BaSb2Te4 (Pnma) / r2SCAN+rVV10 / crystallographic density D$_{x}$: 5.97 g/cm³ / energy above the convex hull of competing phases: 26 meV atom⁻¹ / atomization energy per atom: 3.20 eV per atom
Rb2BeSiO4 (F-43m) / DFT-r2SCAN / crystallographic density D$_{x}$: 4.20 g/cm³ / energy above the convex hull of competing phases: -11 meV atom⁻¹ / atomization energy per atom: 5.29 eV per atom
TiMo5HTe8 (P31) / DFT-r2SCAN / crystallographic density D$_{x}$: 6.93 g/cm³ / energy above the convex hull of competing phases: 25 meV atom⁻¹ / atomization energy per atom: 3.91 eV per atom / density of states at the Fermi level: 0.53 per eV per atom
SnNa$_{2}$GeP$_{2}$ (Pmc2$_{1}$, orthorhombic) / r2SCAN+rVV10 / crystallographic density D$_{x}$: 3.57 g/cm³ / energy above the convex hull of competing phases: 14 meV atom⁻¹ / atomization energy per atom: 3.18 eV per atom